r2SCAN run on Sr4PdAg2 [C2/m] finished: 450 nm reflectance = 52 %, 550 nm reflectance = 59 %, 633 nm reflectance = 62 %, 650 nm reflectance = 63 %
r2SCAN run on Sc₈C₃OS₃ [No. 166] finished: V/N = 15.5 Å^3/atom
r²SCAN+rVV10 run on C₉H₁₂N₄O₄S [No. 2] finished: energy offset between the first and second valence bands = 0.05 eV
r²SCAN+rVV10 run on Na2CeCu2Te4 [C2/m] finished: elastic modulus c46 = 3.4 GPa
r2SCAN run on CdIrRbH₆ [No. 149] finished: ∂Eg/∂p = -12.7 meV/GPa, calculated dE_g/d ln V = 0.40 eV, calculated slope of the minimum direct gap vs. ln(V/V0) = -0.38 eV, bulk modulus B = 31.4 GPa
r2SCAN run on In₁₅Mg₄Ca [No. 123] finished: V/N = 24.6 Å^3/atom
r2SCAN run on MgRhF6 [R-3] finished: shear modulus of elasticity = 31.7 GPa, Young's modulus E = 72.6 GPa, Poisson's ratio ν = 0.14, density = 4.10 g/cm^3, bulk modulus B = 30.2 GPa, universal anisotropy index A^U = 2.8
r2SCAN run on Na2B29 [Imm2] finished: partial DOS of B 2p states at EF per eV and B atom = 0.10
r2SCAN run on Ti4AlSi7 [I-4m2] finished: partial DOS of Ti 3d states at EF per eV and Ti atom = 0.60, partial DOS of Al 3p states at EF per eV and Al atom = 0.055, partial DOS of Si 3p states at EF per eV and Si atom = 0.084
r2SCAN run on PtRh₂Ru [No. 123] (remark: metallic, and in good metals electrons carry most of the heat) finished: electronic heat conductivity λe at 300 K by the Wiedemann–Franz–Lorenz law = 87 W/m-K, Pugh's ductility index (B/G) = 1.84, longitudinal wave speed cL = 5.83 km s⁻¹, shear sound velocity = 3.27 km s⁻¹, mean sound speed = 3.64 km s⁻¹, Debye temperature (ΘD) = 450 K, κph,min = 1.2 W/m-K
r2SCAN run on Sc4CPSe2 [P2/m] finished: interband contribution to ε2 at 3 eV = 8.6, interband contribution to ε2 at 5 eV = 10
HSE06 run on Sr₄N₂ClF [No. 166] finished: calculated Eg (direct) = 2.86 eV, bandgap calculated with spin–orbit coupling (SOC) = 2.72 eV
HSE06 run on C₈H₁₈N₂O₁₂Se₂V₂ [No. 2] finished: calculated Eg (direct) = 3.96 eV
r²SCAN+rVV10 run on InYbTlTe₃ [No. 63] finished: Yb atomic magnetic moment μ(Yb) = 0.08 μB
r²SCAN+rVV10 run on Co₂AsTe₂ [No. 194] finished: smallest cobalt–cobalt separation d_min = 2.43 angstrom, dNN(Co–As) = 2.44 angstrom, dNN(Co–Te) = 2.51 angstrom
r2SCAN run on AlAu₃Ti [No. 221] finished: E_form = -0.38 eV/atom